compound & system & functional & remark & result \\
\hline
single P atom adsorbed on Co(0001) & - & r2SCAN+rVV10 & this method missed its lab check on barriers; the program warned about an electronic state & hopping diffusion barrier in the easiest direction 0.092 eV \\
a Ga dangling bond (backed by three N) near the interface of Si3N4 on the polar faces of GaN & 0.6 Å into the GaN from interface 1, the Ga face, (0001), of GaN against Si3N4, total charge 0, reaction: Ga-H + H′2 → Ga-H′ + HH′ & r2SCAN+rVV10 & one path at one site in one model; not checked against measurements & energy of the initial state relative to the neutral passivated site alone and H2 in the gas 0.70 eV; energy of the transition state relative to the neutral passivated site alone and H2 in the gas 1.88 eV; energy of the final state relative to the neutral passivated site alone and H2 in the gas 0.70 eV \\
oxygen vacancy in amorphous In–Ga–Zn–O (In:Ga:Zn = 3:1:2) & 168-atom cell, configuration 2 & r2SCAN + transition-state theory & a learned potential made the glass; not checked against measurements & log10 of the defect's diffusivity in cm²/s (charge +2, at 100 °C) -22.6; log10 of the defect's diffusivity in cm²/s (charge +2, at 200 °C) -18.3; log10 of the defect's diffusivity in cm²/s (charge +2, at 300 °C) -15.4; log10 of the defect's diffusivity in cm²/s (charge +2, at 400 °C) -13.4 \\
Cl on O's site in amorphous Ga-Zn oxide (Ga:Zn = 1:2) & at an O site originally bonded to Ga at 1.92 Å, Zn at 1.96 Å, Zn at 1.99 Å, Zn at 2.09 Å & DD-PBE0 & a learned potential made the glass; not checked against measurements; one site in one model; includes a lasting rearrangement of the glass & transition level below conduction band (+1/-1) -0.08 eV \\